Simulation summary

We ran WC on Pb4MgS3Se2 (I4mm) and found that its calculated band-gap energy is 0.8 eV.

When the (101) surface of BiNbO4 (I41/a) (9.6 Å film) is calculated with r2SCAN meta-GGA, the calculated band-gap energy is 3.4 eV. In experiments on bulk BiNbO4 (phase not stated), the band gap is 3.5 eV.

We ran HSE06 hybrid DFT on a (10-10)-oriented surface of Cs4BeP2 (cesium beryllium phosphide) (R-3m) (8.6 Å thick layer) (remark: doubtful: two programs disagree under PBEsol) and found that its calculated band-gap energy is 0.6 eV.

When a (100)-oriented surface of LiVF4 (lithium vanadium fluoride) (Cmmm) (9.6 Å thick layer) is calculated with DFT-LDA, the calculated band-gap energy is 0.0 eV.

When NiAs-type NbS is calculated with r2SCAN meta-GGA, the calculated band-gap energy is 0.0 eV.

We ran HSE06 hybrid DFT on SrRhAs (strontium rhodium arsenide) (P63/mmc) and found that its calculated band-gap energy is 0.0 eV.

We ran HSEsol on intermetallic SrIrNiZn (R3m) and found that its calculated band-gap energy is 0.0 eV.

When PbSr3Sb2O (I4mm) is calculated with LAK, the calculated band-gap energy is 1.0 eV.

When FrAgSnCl6 (francium silver tin chloride) (P312) is calculated with HSE06 hybrid DFT, the calculated band-gap energy is 3.5 eV.

When the (101) surface of Ru4FeIr4 (I4/mmm) (10.2 Å film) is calculated with r2SCAN meta-GGA, the calculated band-gap energy is 0.0 eV.

We ran vdW-DF on Sc2LiAgSe4 (Ima2) and found that its calculated band-gap energy is 0.7 eV.

When a (110)-oriented surface of intermetallic Ta5VMo4 (P4/mmm) (9.0 Å thick layer) is calculated with HSE06 hybrid DFT, the calculated band-gap energy is 0.0 eV.

When a thin (001)-oriented layer of intermetallic Sr2Sn (ca. 10 Å thick) is calculated with r2SCAN meta-GGA, the calculated band-gap energy is 0.3 eV.

We ran HSE06 hybrid DFT on MgZn5STe5 (Pm) and found that its calculated band-gap energy is 1.9 eV.

When Mg5SrTeSe5 (P1) is calculated with evGW0@r2SCAN, the calculated band-gap energy is 3.1 eV.

We ran HSE06 hybrid DFT on the (010) surface of Rb4Hg2O (C2/m) (6.3 Å film) and found that its calculated band-gap energy is 0.0 eV.